Crystal & Space group & Case & Method & Remark & Result \\
\hline
the reaction HCHO* → HCO* + H* on Si-terminated TaSi2(10-12) & - & - & harmonic transition-state theory on optB88-vdW//rev-vdW-DF2 & the same calculation in rev-vdW-DF2 missed its lab check on barriers; the surface itself rearranges & log₁₀ of the forward rate constant k$_{f}$ (s⁻¹) at 200 °C 2.2; log₁₀ of the forward rate constant k$_{f}$ (s⁻¹) at 300 °C 4.1; log₁₀ of the forward rate constant k$_{f}$ (s⁻¹) at 400 °C 5.5; log10 of the reverse rate coefficient in s⁻¹ per surface site at 300 °C, for unit coverages of the reacting species 7.4; log10 of the reactive sticking coefficient at 300 °C 0.0 \\
clean (100)-oriented TiN surface & - & surface Ti atom (bonded to 5 N, and to N of the adsorbate; 0.2 Å above the adsorbate-free surface's top heavy atom) beside intact adsorbed NH2, adsorption density 0.86 nm⁻² & RPBE ΔSCF on r2SCAN+rVV10 geometries & its lab check passed, but had no case like this & Ti 2p3/2 binding energy shift relative to the substrate peak 0.55 eV \\
*MoOBr$_{2}$ → *MoBr$_{2}$ + *O over Mo(321) & - & - & harmonic transition-state theory on RPBE//rev-vdW-DF2 & a pose with a barely broken bond is lower; further bonds break past the saddle & log₁₀ of the forward rate constant k$_{f}$ (s⁻¹) at 200 °C 11.7; log₁₀ of the forward rate constant k$_{f}$ (s⁻¹) at 300 °C 11.9; log₁₀ of the forward rate constant k$_{f}$ (s⁻¹) at 400 °C 12.1 \\
non-crystalline SiO$_{2}$ carrying 4.1 OH per nm² of surface & - & Si atom (in C5H13O2Si; bonded to 2 O and C, and to O of the surface) of the adsorbed product of the step O-H* + Si(nPr)(OMe)3 → O-Si(nPr)(OMe)2* + MeOH, adsorption density 0.69 nm⁻² & r2SCAN+rVV10 & one small patch, and a learned potential made the glass; the surface is metastable, as it has a lower form; the product may have lower forms & r(Si-O) 1.64 Å; r(Si-C) 1.84 Å; Si–O bond length to the surface 1.62 Å; height relative to the topmost heavy atom of the surface before adsorption 0.8 Å \\
gas-phase dissociative electron attachment e⁻ + GeMe2Cl → GeMeCl⁻ + CH3 & - & - & r2SCAN-D4//ωB97X-D3(BJ) & not checked against measurements & E$_{th}$ (thermochemical, 0 K) 0.57 eV \\
amorphous indium gallium zinc oxide with an atomic ratio of In:Ga:Zn = 1:3:6 & - & H atom (neighbours Zn at 1.70 Å (which has 4 O), In at 2.30 Å (4 O); nearest O at 2.31 and 2.46 Å) at interstitial H (charge 0; as H on metal; nearest metals Zn at 1.7 Å, In at 2.3 Å, Zn at 2.5 Å, Ga at 2.6 Å and Ga at 3.2 Å) & DFT (r2SCAN) & a learned potential made the glass; the structure isn't a minimum in HSE06; this form is never the stable one in HSE06 & ¹H isotropic hyperfine coupling constant 809 MHz; principal value of A(¹H) with the smallest magnitude 808 MHz; principal hyperfine parameter A$_{ii}$ of ¹H (second largest in magnitude) 809 MHz; ¹H HFCC (largest-magnitude principal component) 811 MHz \\
amorphous Ga-Zn-O with Ga:Zn = 1:1 & - & O atom (neighbours Ga at 1.77 Å (which has 3 O), Ga at 1.80 Å (4 O); 2.88 Å from the defect) at an O vacancy holding two H (charge 0; as two H on metals; the missing O was bonded to 2 Ga and 2 Zn; nearest metals Ga at 1.9 Å, Zn at 2.3 Å, Zn at 2.7 Å, Zn at 3.0 Å and Ga at 3.0 Å) & HSE06 on r2SCAN geometries & such values missed their lab check; a learned potential made the glass & ¹⁷O NMR quadrupolar coupling parameter C_Q -5.44 MHz; electric field gradient asymmetry parameter 0.74 \\
amorphous SiO$_{2}$ containing one OH for every six silicon atoms (simulated as Si$_{36}$O$_{75}$H$_{6}$) & - & one CH4 molecule, solute at rest in its lowest-energy site in one amorphous cell, centred 3.3 Å from the nearest atom of the solute-free host, minimum solute–host separation r(H–O) = 2.73 Å & r2SCAN+rVV10 & the glass is a bond-switching model & harmonic vibrational frequency of the guest's 7th highest mode with the glass atoms frozen 1320 1/cm; harmonic vibrational frequency of the guest's 8th highest mode with the glass atoms frozen 1310 1/cm; harmonic vibrational frequency of the guest's 9th highest mode with the glass atoms frozen 1300 1/cm; harmonic vibrational frequency of the guest's 10th highest mode with the glass atoms frozen 200 1/cm; harmonic vibrational frequency of the guest's 11th highest mode with the glass atoms frozen 140 1/cm; harmonic vibrational frequency of the guest's 12th highest mode with the glass atoms frozen 120 1/cm \\
the gas-phase reaction [SnF2]2 → 2 SnF2 & - & - & ωB97M-V//PBE0-D3(BJ) & - & enthalpy of dissociation at 298 K 159.8 kJ mol⁻¹; free energy change ΔG for the reaction at 298 K, 1 bar 109 kJ mol⁻¹; free energy change ΔG for the reaction at 500 K, 1 bar 74 kJ mol⁻¹; free energy change ΔG for the reaction at 700 K, 1 bar 40 kJ mol⁻¹ \\
bixbyite In2O3 & Ia-3 & vacancy of In next to interstitial H, charge -2, on the In site with 6 O at 2.13 to 2.23 Å & DFT (r2SCAN) & - & In Bader charge averaged over 2 atoms located 3.3 Å from the center of the defect 1.93 e; In Bader charge averaged over 2 atoms located 3.5 Å from the center of the defect 1.92 e; Bader charge on a single In atom at 3.6 Å from the defect centre 1.94 e; O Bader charge averaged over 2 atoms located 3.8 Å from the center of the defect -1.29 e; In Bader charge averaged over 2 atoms located 3.8 Å from the center of the defect 1.94 e \\
freestanding (100)-oriented Hf$_{0.5}$Zr$_{0.5}$O$_{2}$ thin film 7 cation layers thick, cut from the ferroelectric orthorhombic Pca2_1 phase & - & polarization along the c axis, alternating Hf/Zr layers, bare surfaces & r2SCAN+rVV10 & not checked against measurements; the k-mesh can miss a band edge & ionization energy (IE) of the surface toward which the polarization points 7.34 eV; ionisation energy I of the surface with negative bound charge 7.59 eV; χ (P⁺ surface) 3.51 eV; electron affinity of the negative polar surface 3.76 eV; theoretical energy band gap (counting any surface states) 3.83 eV \\
free-standing ZrO$_{2}$ slab (parent phase: monoclinic P21/c, orientation: (001), cation layers: 6) & - & 1 × (O → 2 F) per face per cell, cell area 27 Å² & one-shot HSE06 on r2SCAN+rVV10 orbitals and geometries & not checked against measurements & E$_{surf}$ (mean of both faces, relative to the crystal and free HF and H2O at 0 K) -0.10 J/m2; energy with respect to the bulk monoclinic (P21/c) phase and isolated HF and H$_{2}$O molecules at 0 K -27.0 meV per cation; total-energy change per oxygen atom of the bare film replaced by 2 F, with uptake of HF and release of H$_{2}$O (exothermic if negative) -2.635 eV; shift in bulk-based ionization potential from the bare-slab value (averaged over both surfaces) 0.10 eV \\